PBEsol run on Ca3 Ge4 In2 (space group C2/m) finished: N(E) within ~0.2 eV of EF = 0.253 states/eV per atom